First-principles data

Formula & Space group & System & Method & Remark & Result \\
\hline
beta-Si$_{3}$N$_{4}$ & - & phosphorus substituting for silicon adjacent to phosphorus substituting for silicon (PSi–PSi), net spin 0 μB at charge +2 and 1 μB at charge +1 & HISS & one charge is never the lowest (negative U); the pair isn't bound at some charges & offset ΔQ of the potential energy curve minima for charge states +2 and +1 2.46 amu^½ Å; largest atom displacement on changing charge state, +2/+1 0.34 Å \\
cubic Y$_{2}$O$_{3}$ & - & scandium substituting for yttrium (ScY), on the Y site with 6 O neighbours at a mean 2.28 Å, net spin 1 μB at charge +1 and 0 μB at charge 0 & HISS & - & offset ΔQ of the potential energy curve minima for charge states +1 and 0 2.87 amu^½ Å; largest atom displacement on changing charge state, +1/0 0.21 Å \\
anatase TiO2 & I41/amd & Fe on Ti's site, net spin 4 μB at charge 0 and 5 μB at charge -1 & HISS & - & offset ΔQ of the potential energy curve minima for charge states 0 and -1 2.11 amu^½ Å; largest atom displacement on changing charge state, 0/-1 0.21 Å \\
α-Al$_{2}$O$_{3}$ & - & platinum interstitial defect (Pt$_{\mathrm{i}}$), net spin 1 μB at charge -1 and 0 μB at charge -2, in a metastable form at charge -2 & HISS & one charge is never the lowest (negative U) & offset ΔQ of the potential energy curve minima for charge states -1 and -2 4.71 amu^½ Å; largest atom displacement on changing charge state, -1/-2 0.59 Å \\
4H-SiC & - & nitrogen substituting for carbon adjacent to a missing carbon atom (NC–VC), on the hexagonal site of C and the quasi-cubic site of C, net spin 0 μB at charge +1 and 1 μB at charge 0, in a metastable form at charge 0 & DD-r2SCAN & - & offset ΔQ of the potential energy curve minima for charge states +1 and 0 2.48 amu^½ Å; largest atom displacement on changing charge state, +1/0 0.31 Å \\
HfZrO4 & Pc & Sr on Hf's site, net spin 1 μB at charge +1 and 0 μB at charge 0 & DD-r2SCAN & the same atoms are lower as another defect & offset ΔQ of the potential energy curve minima for charge states +1 and 0 2.89 amu^½ Å; largest atom displacement on changing charge state, +1/0 0.23 Å \\
w-AlN & - & aluminum interstitial (Al$_{\mathrm{i}}$), net spin 0 μB at charge +1 and 1 μB at charge 0 & HISS & - & offset ΔQ of the potential energy curve minima for charge states +1 and 0 2.45 amu^½ Å; largest atom displacement on changing charge state, +1/0 0.34 Å \\
N on O's site near the interface of amorphous Al2O3 on amorphous In3GaZn2O8 & - & 2.4 Å into the amorphous In3GaZn2O8 from interface 1, at a site bonded to 2 Ga + 1 Zn & HSE06 hybrid DFT & one site in one model; a metastable level; the glass itself may hold the carrier; includes a wider rearrangement of the stack; not converged with the cell's size; this method missed its lab check; includes rebonding & total mass-weighted displacement, +4/+3 17.3 amu^½ Å \\
diamond cubic Si & Fd-3m & Sn on Si's site next to interstitial N, net spin 1 μB at charge 0 and 0 μB at charge -1, in a metastable form at charge 0 & HISS & - & offset ΔQ of the potential energy curve minima for charge states 0 and -1 2.47 amu^½ Å; largest atom displacement on changing charge state, 0/-1 0.33 Å \\
cubic GaAs & - & nitrogen substituting for arsenic adjacent to a missing arsenic atom (NAs–VAs), net spin 1 μB at charge 0 and 0 μB at charge -1, in a metastable form at charge 0 & DD-r2SCAN & one charge is never the lowest (negative U) & offset ΔQ of the potential energy curve minima for charge states 0 and -1 10.45 amu^½ Å; largest atom displacement on changing charge state, 0/-1 0.95 Å \\
monoclinic HfO$_{2}$ & No. 14 & niobium substituting for hafnium adjacent to silicon substituting for hafnium (NbHf–SiHf), net spin 1 μB at charge -2 and 2 μB at charge -3 & HSE06 hybrid DFT & may be a broken-symmetry spin state; the pair isn't bound at some charges & offset ΔQ of the potential energy curve minima for charge states -2 and -3 1.80 amu^½ Å; largest atom displacement on changing charge state, -2/-3 0.12 Å \\
low quartz (SiO$_{2}$) & - & fluorine substituting for oxygen adjacent to hafnium substituting for silicon (FO–HfSi), net spin 1 μB at charge 0 and 0 μB at charge -1, in a metastable form at charge 0 & DD-r2SCAN & one charge is never the lowest (negative U); it has rearranged away from the named sites & offset ΔQ of the potential energy curve minima for charge states 0 and -1 9.49 amu^½ Å; largest atom displacement on changing charge state, 0/-1 1.31 Å \\